DFT results

Li$_{3}$Pd (Fm-3m), r2SCAN structure by LAK => ρ₀λ product (constant mean free path approximation) 13.3 ×10⁻¹⁶ Ω m²
clean Ru(0001), reaction HfCp(NMe2)3 → Hf(C5H5)(NMe2)2* + NMe2* (HfCp(NMe2)3 = (cyclopentadienyl)tris(dimethylamido)hafnium) at a full inhibitor layer of pivalic acid (bound by tBuCOOH → C5H9O2* + ½ H2; 3.8 per nm²), 1.57 nm² cell, gas at 10 Pa by transition-state theory on r²SCAN+rVV10 (remark: not checked against measurements; from a constrained structure, not a true saddle; the inhibitors move aside, over an unknown barrier; with estimated vibrations) => log10 of the forward prefactor in s⁻¹ at 250 °C, with the adsorbed state as the initial state 8.4, log10(k/s⁻¹) from the adsorbed state at 250 °C -38.9
free-standing Hf$_{0.5}$Zr$_{0.5}$O$_{2}$ slab (parent phase: polar orthorhombic Pca21, orientation: (001), cation layers: 6), polar axis c, Hf and Zr in alternate planes, with 1 HCl taken up on each face per 26 Å² cell, faces named by its polarization as cut by HSE06 on r²SCAN+rVV10 geometries (remark: not checked against measurements; the film left that phase as it relaxed, and what it became depends on the search; rough, as the bare film leaves this phase) => reaction energy per HCl taken up by the bare film (negative if exothermic) -1.363 eV
gas-phase reaction [Sn(OH)2]2 → 2 Sn(OH)2 by CCSD(T)//PBE0-D3(BJ) (remark: not checked against measurements) => ΔH$_{diss}$(298 K) 154.5 kJ/mol